Calculated properties

With r²SCAN+rVV10//rev-vdW-DF2, we obtain for the reaction RuH2(PF3)4* → RuH(PF3)4* + H* on Ru(0001) precovered with 7.5 O per nm² (1.59 nm² cell) (remark: the same calculation in rev-vdW-DF2 missed its lab check on clean surfaces' barriers) a transition-state energy referenced to the vapour-phase reactant of -1.23 eV.